Calculated properties

We ran PBEsol on Pd5Zn4Al [#123] and found that its heat of formation is -0.64 eV per atom.
We ran vdW-DF3-opt2 on Ga5BN6 [P-62m] and found that its heat of formation is -0.29 eV per atom.
When InAlSeS [Pnma] is calculated with r2SCAN+rVV10, the heat of formation is -0.84 eV per atom.
We ran MACE-MPA-0+D3(BJ) (machine-learned potential) on In5GaSe3S3 [#8] and found that its heat of formation is -0.56 eV per atom.
We ran HSE06 on MoPAs [C2/m] (remark: doubtful: it includes the strain energy of another functional's geometry) and found that its heat of formation is -0.45 eV per atom.
We ran PBEsol on C14 Laves phase BaMg2 and found that its heat of formation is -0.10 eV per atom. Experimentally, it has a formation enthalpy of -6.4 kJ/mol (MgZn2 type (C14), 298 K).
When Mo5Cr3N8 [P3m1] is calculated with PBEsol, the heat of formation is -0.61 eV per atom.
When Ta2SnO6 [#12] is calculated with LDA (remark: doubtful: it includes the strain energy of another functional's geometry), the heat of formation is -2.78 eV per atom.